Compound; Symmetry; Case; Functional; Remark; Result
CaNiO3; P63mc; -; PBEsol; -; directional harmonic mean hole mass ⟨1/mh*⟩⁻¹ 3.406 m₀
CsGaTe2; No. 40; shear strain of +1.5% between the [100] and [001] directions; r²SCAN; -; "directional harmonic mean hole mass ⟨1/mh*⟩⁻¹ 0.923 m₀; energy relative to the unstrained structure -0.003 meV per atom; stress in shear -0.001 GPa"
AgScSiSe4; No. 82; -; PBEsol; -; "directional harmonic mean hole mass ⟨1/mh*⟩⁻¹ 1.944 m₀; GH 9.34 GPa; E_VRH 25.60 GPa; C11 46.06 GPa; C12 37.46 GPa"
C22H32Se4; No. 2; in the C22H32S4 lattice; SCAN+rVV10; -; directional harmonic mean hole mass ⟨1/mh*⟩⁻¹ 1.351 m₀
NaLiZnS2; No. 156; -0.75% equibiaxial strain in (0001); BLYP+D3; -; "directional harmonic mean hole mass ⟨1/mh*⟩⁻¹ 0.759 m₀; energy relative to the unstrained structure 0.735 meV per atom; direction-averaged in-plane stress σip (positive for tension) -0.842 GPa"
K3Ba6SbAs2O3; No. 12; -; r²SCAN; -; directional harmonic mean hole mass ⟨1/mh*⟩⁻¹ 0.211 m₀
BeTe; F-43m; +1.2% uniaxial strain along [110]; WC; -; directional harmonic mean hole mass ⟨1/mh*⟩⁻¹ 0.284 m₀
lead zinc tungstate (Pb2ZnWO6); No. 225; in the Ba2ZnWO6 lattice; PBEsol; doubtful; directional harmonic mean hole mass ⟨1/mh*⟩⁻¹ 1.736 m₀
In2AlAs3; No. 44; -; r²SCAN; -; directional harmonic mean hole mass ⟨1/mh*⟩⁻¹ 0.135 m₀
Rb2LiI3Br6; No. 12; -; PBEsol+D3(BJ); doubtful: it relaxed to a cell whose proportions differ from the given one's by over 8%; directional harmonic mean hole mass ⟨1/mh*⟩⁻¹ 1.068 m₀
CaZnCdSeO6; R3; -; r²SCAN; doubtful; directional harmonic mean hole mass ⟨1/mh*⟩⁻¹ 5.271 m₀
ordered GaSCl0.5I0.5; No. 25; -; vdW-DF-C09; doubtful; directional harmonic mean hole mass ⟨1/mh*⟩⁻¹ 0.440 m₀
BaCaBiBr; No. 166; [1-100] axis strained by -4.5%, remaining dimensions unchanged; PBEsol; -; "directional harmonic mean hole mass ⟨1/mh*⟩⁻¹ 1.145 m₀; energy relative to the unstrained structure 11.92 meV per atom; uniaxial stress (+ tensile, − compressive) -2.181 GPa"
InSiO3; P-31m; -; r²SCAN; -; directional harmonic mean hole mass ⟨1/mh*⟩⁻¹ 1.025 m₀
ordered Hg0.375Mg0.625S0.875Se0.125; No. 156; -; PBEsol; -; directional harmonic mean hole mass ⟨1/mh*⟩⁻¹ 0.349 m₀
Ba3ZrTi2O9; Cmmm; at 6 GPa; vdW-DF3-opt1; doubtful; directional harmonic mean hole mass ⟨1/mh*⟩⁻¹ 1.324 m₀